DFT results

- R-3m RbErO2(0001) on P42/mnm TiO2(100): r2SCAN+rVV10 with HSE06 band edges (remark: 4f levels left out) valence offset (film less substrate) 2.28 eV, conduction offset (film less substrate) 4.00 eV
- β-Al1.5In0.25Ga0.25O3/β-AlGaO3 heterojunction, strained to β-Ga2O3 (001): a dielectric-dependent hybrid + SOC (remark: this method failed a lab check: barrier for holes) hole barrier from the first layer into the second -0.174 eV
- film of cadmium sulfide (10-10) (P63mc) on thorium oxysulfide (001) (P4/nmm): r2SCAN+rVV10 work of separation 0.527 J/m², shortest distance across 2.67 Å, interface dipole 0.184 eV
- Cr on amorphous HfSiO4: DFT (r2SCAN) (remark: a learned potential made the glass; this method failed a lab check: effective work function on HfO₂) effective work function 4.17 eV